Crystal & Symmetry & Theory & Remark & Energy of mixing from TiAuZn2 and TiAgZn2 in the P4/mmm structure [meV/atom] \\
\hline
Ti4AgAu3Zn8 & I4/mmm & SOGGA & doubtful: it includes the strain energy of another functional's geometry & 2.869 \\
Ti4Ag3AuZn8 & I4/mmm & GGA-PBEsol & doubtful: the cell and its end members may not have kept one structure & 7.406 \\